- Zr(0001) bonded to Li₂O(111): r²SCAN+rVV10 with HSE06 band edges Ec − EF at the interface 4.04 eV
- amorphous Y₀.₆Nb₀.₄O₁.₉/GaAs stack: r²SCAN with hybrid band edges (remark: a learned potential made the glass; this method failed its lab check) conduction band discontinuity ΔEc (positive if higher in Y₀.₆Nb₀.₄O₁.₉) 1.422 eV, valence band discontinuity ΔEv (positive if higher in GaAs) 3.033 eV
- ScSe(100) [Fm-3m]/CdCN₂(01-12) [R-3m] Schottky contact: r²SCAN+rVV10 with HSE06 band edges (remark: this method failed a lab check: a barrier's change between two metals on one substrate) Ec − EF at the interface 1.06 eV, EF − Ev at the interface 2.54 eV
- film of Rh(111) [Fm-3m] on YSi₂(11-20) [P6/mmm]: r²SCAN+rVV10 work of interfacial separation 4.06 J/m², shortest distance across the interface 2.30 Å, work function difference (Rh minus YSi₂) 1.42 eV
- Pm-3m LaAlO3(110) on P4/mmm TiAl(110): r²SCAN+rVV10 (remark: an idealized interface; this method failed its lab check) frozen-ion inverse interfacial capacitance -0.7 m²/F, interface contribution to EOT (frozen ions) -0.2 Å
- Cmcm CrB(010) on Pnma NdScO3(101): r²SCAN+rVV10 (remark: this method failed a lab check: work of separation) work of interfacial separation 2.95 J/m²
- WRh₃ on an O-terminated diamond(100) substrate: DFT (r2SCAN) interfacial energy σ -0.24 J/m²
- film of TiAl₃(112) [I4/mmm] on TiAl(101) [P4/mmm]: r²SCAN+rVV10 work of interfacial separation 3.77 J/m², shortest distance across the interface 2.72 Å, work function difference (TiAl₃ minus TiAl) -0.18 eV
- Ru host with I solute: DFT (r2SCAN) d(SFE)/dc -46.868 mJ/m² per at.%, stacking fault energy (SFE) of the pure host 702.062 mJ/m², misfit volume ΔV 7.197 Å3
- MoS₂(0001) [P6₃/mmc] covered by BP(111)B [F-43m]: r²SCAN+rVV10 with HSE06 band edges valence band discontinuity ΔEv (positive if higher in BP) 0.59 eV, conduction band discontinuity ΔEc (positive if higher in BP) 1.10 eV
- In₀.₁₂₅Al₀.₅₆₂₅Ga₀.₃₁₂₅N–AlN heterointerface (substrate: GaN(0001)): HSE06 with spin–orbit coupling (remark: this method failed a lab check: barrier for holes) valence band discontinuity ΔEv (positive if higher in In₀.₁₂₅Al₀.₅₆₂₅Ga₀.₃₁₂₅N) 0.195 eV
- Sc₂Pt on a Ge(100) substrate: r²SCAN with HSE06 band edges (remark: this method failed its lab check) Ec − EF at the interface 0.25 eV, EF − Ev at the interface 0.40 eV